First-principles data

r2SCAN run on ScHfN2 (space group P4/mmm) finished: electron phonon coupling lambda = 0.41, three lowest branches share of lambda = 33 %, superconducting temperature = 0.77 K, superconducting temperature anisotropic = 1.5 K, superconducting temperature by McMillan's formula = 0.95 K, superconducting temperature by Allen and Dynes formula = 0.96 K
r2SCAN run on Ti3B4 (space group Immm) finished: rms displacement along one axis at 0 K (Ti) = 0.035 Å, rms displacement along one axis at 0 K (B) = 0.052 Å
r²SCAN+SOC run on Ba5SrO6 (space group C2/m), n-type conduction finished: Seebeck coefficient at 600 K (doping 1e+18 per cm³) = -607 μV/K, Seebeck coefficient at 600 K (doping 1e+19 per cm³) = -409 μV/K, Seebeck coefficient at 600 K (doping 1e+20 per cm³) = -218 μV/K, Seebeck coefficient at 600 K (doping 1e+21 per cm³) = -65 μV/K
HSE06+SOC run on CaZnSn (space group P6_3/mmc), valence-band holes finished: Seebeck coefficient at 600 K (doping 1e+18 per cm³) = -55 μV/K, Seebeck coefficient at 600 K (doping 1e+19 per cm³) = -53 μV/K, Seebeck coefficient at 600 K (doping 1e+20 per cm³) = -33 μV/K, Seebeck coefficient at 600 K (doping 1e+21 per cm³) = 46 μV/K